First-principles data

- K2HfO6H6 in R-3, No. 148: r2SCAN+rVV10 mean Bader basin volume (K) 19.3 Å³, mean Bader basin volume (Hf) 9.9 Å³, mean Bader basin volume (O) 16.4 Å³, mean Bader basin volume (H) 1.6 Å³
- Sn2Cu4Sc3 in P-62m, No. 189: DFT-r2SCAN mean Bader basin volume (Sc) 12.0 Å³, mean Bader basin volume (Cu) 16.8 Å³, mean Bader basin volume (Sn) 28.6 Å³
- Zn4Pt5Ta in P4/mmm, No. 123: DFT-r2SCAN mean Bader basin volume (Ta) 13.0 Å³, mean Bader basin volume (Pt) 18.4 Å³, mean Bader basin volume (Zn) 10.2 Å³
- Ga2BaCl8 in P2/c, No. 13: r2SCAN+rVV10 mean Bader basin volume (Ba) 26.6 Å³, mean Bader basin volume (Ga) 10.8 Å³, mean Bader basin volume (Cl) 33.2 Å³
- ZnPdRh2Sc4 in R-3m, No. 166: DFT-r2SCAN mean Bader basin volume (Sc) 10.8 Å³, mean Bader basin volume (Rh) 26.1 Å³, mean Bader basin volume (Pd) 23.5 Å³, mean Bader basin volume (Zn) 19.9 Å³
- Co2TaB2 in P2_1/m, No. 11: DFT-r2SCAN mean Bader basin volume (Ta) 11.9 Å³, mean Bader basin volume (Co) 10.2 Å³, mean Bader basin volume (B) 7.9 Å³
- PdFe3Hf4 in Pmmm, No. 47: DFT-r2SCAN mean Bader basin volume (Hf) 14.3 Å³, mean Bader basin volume (Fe) 17.6 Å³, mean Bader basin volume (Pd) 21.2 Å³
- Pt7InB2 in C222: DFT-r2SCAN mean Bader basin volume (Pt) 17.1 Å³, mean Bader basin volume (In) 13.0 Å³, mean Bader basin volume (B) 5.7 Å³
- La3Zn2Al9 in Immm: DFT-r2SCAN mean Bader basin volume (La) 23.1 Å³, mean Bader basin volume (Zn) 20.8 Å³, mean Bader basin volume (Al) 19.9 Å³
- MnTlBr2Cl in P4/mmm, No. 123: r2SCAN+U+rVV10 mean Bader basin volume (Tl) 32.5 Å³, mean Bader basin volume (Mn) 11.3 Å³, mean Bader basin volume (Br) 33.3 Å³, mean Bader basin volume (Cl) 28.4 Å³
- KGaSe2O6 in Pnma, No. 62: DFT-r2SCAN mean Bader basin volume (K) 20.1 Å³, mean Bader basin volume (Ga) 7.0 Å³, mean Bader basin volume (Se) 14.1 Å³, mean Bader basin volume (O) 15.3 Å³
- Cr2ScYO8 in F222, No. 22: r2SCAN+U mean Bader basin volume (Y) 11.6 Å³, mean Bader basin volume (Sc) 8.7 Å³, mean Bader basin volume (Cr) 7.5 Å³, mean Bader basin volume (O) 14.2 Å³
- InCu2GeTe4 in I-42m, No. 121: r2SCAN+rVV10 mean Bader basin volume (Cu) 17.1 Å³, mean Bader basin volume (In) 24.8 Å³, mean Bader basin volume (Ge) 23.7 Å³, mean Bader basin volume (Te) 38.0 Å³
- La3Co2C2N3 in I4/mmm, No. 139: DFT-r2SCAN mean Bader basin volume (La) 18.7 Å³, mean Bader basin volume (Co) 10.7 Å³, mean Bader basin volume (C) 8.3 Å³, mean Bader basin volume (N) 13.5 Å³
- Ga3Ni2Ba2 in C2/m, No. 12: DFT-r2SCAN mean Bader basin volume (Ba) 27.5 Å³, mean Bader basin volume (Ni) 17.6 Å³, mean Bader basin volume (Ga) 20.7 Å³
- Fe3Al2Si4 in Cmcm: DFT-r2SCAN mean Bader basin volume (Fe) 14.3 Å³, mean Bader basin volume (Al) 5.8 Å³, mean Bader basin volume (Si) 13.8 Å³